Calculated properties

[r²SCAN+rVV10] clean Mo(110), loss peak (mostly the umbrella of CH3 bonded to three Mo) in the infrared difference spectrum (after less before, reacting groups only, field normal to the surface, 20 cm-1 line width) of the step Me* → CH2* + H* (earlier: Me is adsorbed alone), A_cell = 1.1 nm² (remark: not checked against measurements; the product may have lower forms): infrared intensity lost (per cell, as that of one line of the same height) = 18 km/mol
[RPBE//rev-vdW-DF2] reaction Ru(PhEt)(chd)* → Ru(cyclo[C(CH2CH2)CHCHCHCHCH])(chd)* + H* on Ru(10-15) precovered with 1.2 PhEt per nm², 1.69 nm² cell, PhEt: ethylbenzene, chd: 1,3-cyclohexadiene (remark: an adsorbate's ring lies on the surface, and has nearly left its metal): activation barrier from the adsorbed reactant = 1.21 eV
[r²SCAN on HSE06 geometries] monoclinic HfO2 (space group P21/c, #14), complex formed by a H interstitial defect and a substitutional Ta impurity at the Hf site, charge +1, spin 1/2, about C1 symmetry, nucleus: Ta with 7 O at 2.06 to 2.19 Å and 1 H at 2.35 Å, part of the defect and with the most spin (remark: transition-metal guests' couplings missed their lab check; this charge is never the stable one; the orbital term is left out, and may be large; the isotropic part lacks core polarization; in a test radical the isotropic part was over 25% off the all-electron value): axial ¹⁸¹Ta hyperfine coupling b (A∥ = a + 2b) = -56.6 MHz
[LDA on r²SCAN+rVV10 geometries] zero-bias MIM junction of FE Hf0.5Zr0.5O2(001) (Pca2_1) with W(110) on both sides, 8 cation planes thick, ordered alloy, bcc W strained to fit the film, abrupt single-domain model, polarization counted from cubic fluorite, with Mo in place of all the outermost cations and 1 O added for each outermost cation at its top interface, polarized toward the top interface (remark: not checked against measurements): out-of-plane electric field in the film (negative if it opposes the polarization) = 3.3 MV/cm
[r2SCAN] non-polar orthorhombic (Pbcn) HfO2 with In on 6.25% of the cation sites and compensating vacancies on 1.56% of the O sites, clamped to the polar phase's (001) plane at -2% biaxial strain, in its own lowest orientation, one quasi-random Hf30In2O63 cell (remark: not checked against measurements): energy relative to the polar Pca21 film = 0.5 meV per formula unit
[r2SCAN] ZnInGaO4 (space group R3m, #160), substitutional Sr impurity at the Zn site, modeled as ordered, uncharged defect: distance from Sr to O (the nearest O) = 2.26 Å, stretching force constant between Sr and O (the nearest O) = 8.2 eV/Å², distance from Sr to O (the 2nd to 4th nearest O) = 2.32 Å, stretching force constant between Sr and O (the 2nd to 4th nearest O) = 6.3 eV/Å², distance from Sr to O (the 5th nearest O) = 2.53 Å, stretching force constant between Sr and O (the 5th nearest O) = 1.9 eV/Å²
[TASK on r²SCAN+rVV10 geometries] a shorted capacitor of polar (Pca21) HfO2 (001) between Mo(110) electrodes, 8 cation planes thick, bcc Mo strained to fit the film, abrupt single-domain model, polarization counted from cubic fluorite, with 1/2 O added and 1/2 H added for each outermost cation at its top interface (remark: not checked against measurements; such voltages were far off in lab checks, mostly with the wrong sign): built-in voltage (top electron barrier minus bottom, at zero displacement field) = -0.26 V
[HSE06] wurtzite GaN (space group P63mc, #186), complex formed by a substitutional Mn impurity at the Ga site and a substitutional B impurity at the Ga site, charge -1, spin 5/2, about C1 symmetry, nucleus: Ga with 4 N at 1.91 to 1.96 Å, 3.17 Å from the atom with the most spin, mean of 2 alike (remark: the isotropic part lacks core polarization): isotropic ⁶⁹Ga hyperfine coupling a = 8.13 MHz, axial ⁶⁹Ga hyperfine coupling b (A∥ = a + 2b) = 0.62 MHz
[r²SCAN+rVV10//rev-vdW-DF2] CH3CCHC* → CH2CCHC* + H* on Al/Cu-terminated θ-CuAl2(101) (remark: not checked against measurements): reaction energy (each species adsorbed separately) = 0.53 eV
[RPBE//rev-vdW-DF2] reaction Pt(CH3)3(Cp)* → Pt(CH3)2(Cp)* + CH3* on Si-terminated PtSi(011) (axes b < a < c) precovered with 5.7 Cl per nm², lateral cell area: 1.58 nm² (remark: the surface itself rearranges): energy of the transition state relative to the gas-phase reactant = 1.92 eV
[HSE06 on r²SCAN geometries] SiC (space group P63mc), interstitial Na at the Si core of the basal 90° Shockley partial, 4H polytype, Burgers vector 1/3⟨1-100⟩, line along ⟨11-20⟩, glide plane (0001), core structure: glide set, with the single-period reconstruction, one defect per 12.3 Å of line (remark: not checked against measurements): most stable charge state (at the core, Fermi level at mid-gap) = 1 e, most stable charge state (in the bulk, Fermi level at mid-gap) = 1 e, transition level above the bulk valence band (+1/0, at the core) = 2.53 eV
[r²SCAN+rVV10] amorphous Si2N2O whose surface holds 1.7 NH2, 3.4 OH and 3.4 NH per nm², following adsorption of 3.4 HF per nm², removal of one surface atom as H2O(g), A = 1.18 nm² per surface cell (remark: not checked against measurements; a rebuilt layer, which a real surface needn't reach; an upper bound; one patch of a glass that a learned potential made; the starting surface has a lower form): removal energy (at the easiest site found, with any ligands taken from the surface) = 1.30 eV
[r²SCAN+rVV10] Hf0.5Zr0.5O2 (polar orthorhombic Pca2₁) doped with Sr on 6.25% of the cation sublattice and charge-balanced by vacancies on 3.12% of O sites, (001) layer biaxially strained by +2%, one Hf15Zr15Sr2O62 quasirandom cell, no configurational averaging: effective coordination number of O = 3.2, mean bond length of O = 2.145 Å
[transition-state theory on CCSD(T)//PBE0-D3(BJ)] gas-phase reaction Rh(Me-amd)(CO)2 + H2 → RhH(CO)2 + HMe-amd, Me-amd: N,N'-dimethylacetamidinato (remark: not checked against measurements; the saddle lies below the separated products; a lower saddle may have been missed; oxidative addition wasn't searched): log10 of the rate per molecule in s⁻¹ under 100 Pa of the co-reactant (400 °C) = -2.3
[HSE06] beta-Ga2O3, complex formed by a Li interstitial defect and a substitutional Be impurity at the Ga site, ground-state structure at each charge state q (remark: not checked against measurements): change in formation energy at a hydrostatic volume change of -1.5% (charge 0) = 15 meV, change in formation energy at a hydrostatic volume change of +1.5% (charge 0) = -16 meV, change in formation energy at -2% biaxial strain in the (001) plane (charge 0) = -16 meV, change in formation energy at +2% biaxial strain in the (001) plane (charge 0) = 6 meV, change in formation energy at -1% strain under uniaxial stress along [100] (charge 0) = 87 meV, change in formation energy at +1% strain under uniaxial stress along [100] (charge 0) = -89 meV
[r²SCAN with half a core hole] amorphous In-Ga-Zn-O (In:Ga:Zn = 2:1:1), O atom (of a hydroxyl; neighbours Ga at 1.89 Å (which has 4 O), In at 2.22 Å (6 O); H at 0.966 Å; 0.97 Å from the defect) at interstitial H (charge +1; as a hydroxyl; nearest metals Ga at 2.5 Å, In at 2.7 Å, In at 3.0 Å, In at 3.3 Å and Zn at 3.5 Å), broadening = 1 eV, energy calibrated to expt. ZnO peak (remark: not checked against measurements; a learned potential made the glass): peak cross-section of the O K-edge absorption (1st of 2 peaks) = 1.35 Mb, peak cross-section of the O K-edge absorption (2nd of 2 peaks) = 0.90 Mb